Simulation summary

Formula & Space group & Case & Theory & Remark & Result \\
\hline
tetragonal CuNi$_{3}$ & I4/mmm & - & HSE06 hybrid DFT & - & frequency of the lowest Γ-point optical mode (negative values denote imaginary frequencies) 197.6 cm^-1 \\
Ag2CdSe4 & I41/a & at 6 GPa & r2SCAN meta-GGA & - & frequency of the lowest Γ-point optical mode (negative values denote imaginary frequencies) -33.06 cm^-1 \\
TaW2 & Cmcm & on the lattice of TaNb2 & r2SCAN meta-GGA & - & frequency of the lowest Γ-point optical mode (negative values denote imaginary frequencies) 107.3 cm^-1 \\
monoclinic TeSe$_{2}$ & C2/m & under uniaxial strain of +1% in the [001] direction & rVV10 & - & frequency of the lowest Γ-point optical mode (negative values denote imaginary frequencies) -73.13 cm^-1 \\
orthorhombic PdK$_{2}$F$_{3}$Cl & Amm2 & - & DFT (PBEsol) & - & frequency of the lowest Γ-point optical mode (negative values denote imaginary frequencies) 70.67 cm^-1; relative permittivity ε$_{r}$ (electronic contribution, averaged over directions) 2.614; polarization-averaged long-wavelength refractive index 1.617 \\
CaZn2AlSi & Imm2 & - & DFT (PBEsol) & - & frequency of the lowest Γ-point optical mode (negative values denote imaginary frequencies) 111.0 cm^-1; dimensionless electron–phonon coupling λ$_{el}$-ph 0.213; electronic mean free path at room temperature 19.37 nm \\
CuHg2InSe4 & Cm & - & DFT (PBEsol) & - & frequency of the lowest Γ-point optical mode (negative values denote imaginary frequencies) 21.18 cm^-1 \\
orthorhombic W$_{2}$NbC & Cmcm & - & HSE06 hybrid DFT & - & frequency of the lowest Γ-point optical mode (negative values denote imaginary frequencies) 33.22 cm^-1 \\
tetragonal AlCu$_{2}$Ta & P4/mmm & in the unit cell of TaRh$_{2}$Al & r2SCAN meta-GGA & - & frequency of the lowest Γ-point optical mode (negative values denote imaginary frequencies) 124.3 cm^-1 \\
tetragonal GaIn$_{2}$P$_{2}$Sb & I$\bar{4}$m2 & - & PET-OMat-S (machine-learned potential) & - & frequency of the lowest Γ-point optical mode (negative values denote imaginary frequencies) 44.19 cm^-1; average lattice thermal conductivity at room temperature 8.641 W/(m K); lattice thermal conductivity κ$_{⊥}$ (normal to c) at room temperature 10.23 W/(m K); average κ$_{L}$ at room temperature (isotopically pure) 8.715 W/(m K) \\
trigonal NbTaSi$_{2}$C$_{4}$ & P3m1 & - & DFT (PBEsol) & - & frequency of the lowest Γ-point optical mode (negative values denote imaginary frequencies) 63.66 cm^-1 \\
B4AsSb3 & R3m & - & MACE-MPA-0 (machine-learned potential) & - & frequency of the lowest Γ-point optical mode (negative values denote imaginary frequencies) 66.75 cm^-1 \\
L10 CoPt & P4/mmm & +1% uniaxial strain along [001] & SevenNet-l3i5 (machine-learned potential) & - & frequency of the lowest Γ-point optical mode (negative values denote imaginary frequencies) 129.2 cm^-1 \\
rhombohedral LaNa$_{2}$O$_{6}$I & R$\bar{3}$ & under biaxial strain of +1% in the (11$\bar{2}$0) plane & DFT (PBEsol) & - & frequency of the lowest Γ-point optical mode (negative values denote imaginary frequencies) 82.79 cm^-1; relative permittivity ε$_{r}$ (electronic contribution, averaged over directions) 3.731; polarization-averaged long-wavelength refractive index 1.932 \\
Cd6HfO8 & Fm-3m & - & HSE06 hybrid DFT & - & frequency of the lowest Γ-point optical mode (negative values denote imaginary frequencies) 53.25 cm^-1 \\
tetragonal GaAg$_{3}$Eu & I4mm & - & HSE06 hybrid DFT & doubtful: it relaxed to a cell whose proportions differ from the given one's by over 8% & frequency of the lowest Γ-point optical mode (negative values denote imaginary frequencies) 48.34 cm^-1 \\
trigonal TiCdTeO$_{6}$ & P312 & - & r2SCAN+D3(BJ) & - & frequency of the lowest Γ-point optical mode (negative values denote imaginary frequencies) 89.64 cm^-1; relative permittivity ε$_{r}$ (electronic contribution, averaged over directions) 4.451; polarization-averaged long-wavelength refractive index 2.110; birefringence (n$_{e}$ − n$_{o}$) -0.293 \\
tetragonal Ti$_{2}$ZrGeO$_{8}$ & I$\bar{4}$ & - & HSE06 hybrid DFT & - & frequency of the lowest Γ-point optical mode (negative values denote imaginary frequencies) 137.8 cm^-1 \\
cubic SnCo$_{2}$Mn & Fm$\bar{3}$m & under uniaxial strain of -1.5% in the [110] direction & DFT (PBEsol) & - & frequency of the lowest Γ-point optical mode (negative values denote imaginary frequencies) 204.8 cm^-1 \\
hexagonal Mo$_{2}$TiWS$_{8}$ & P$\bar{6}$m2 & - & HSE06+D3(BJ) & - & frequency of the lowest Γ-point optical mode (negative values denote imaginary frequencies) 26.42 cm^-1 \\
tetragonal FeLiBr$_{4}$ & I$\bar{4}$ & in the unit cell of LiFeCl$_{4}$ & HISS & doubtful: it relaxed to a cell whose proportions differ from the given one's by over 8% & frequency of the lowest Γ-point optical mode (negative values denote imaginary frequencies) 42.43 cm^-1 \\
L12 Pd3Sn & Pm-3m & - & vdW-DF2 & - & frequency of the lowest Γ-point optical mode (negative values denote imaginary frequencies) 76.61 cm^-1 \\
Y2O2Se & P-3m1 & - & r2SCAN meta-GGA & - & frequency of the lowest Γ-point optical mode (negative values denote imaginary frequencies) 139.4 cm^-1; average lattice thermal conductivity at room temperature 15.37 W/(m K); lattice thermal conductivity κ$_{⊥}$ (normal to c) at room temperature 16.19 W/(m K); lattice thermal conductivity parallel to c (300 K) 13.73 W/(m K); average κ$_{L}$ at room temperature (isotopically pure) 16.01 W/(m K) \\
hexagonal PtMn$_{3}$ & P6$_{3}$/mmc & in the unit cell of Mn$_{3}$Pb & MACE-MPA-0 (machine-learned potential) & - & frequency of the lowest Γ-point optical mode (negative values denote imaginary frequencies) 45.04 cm^-1 \\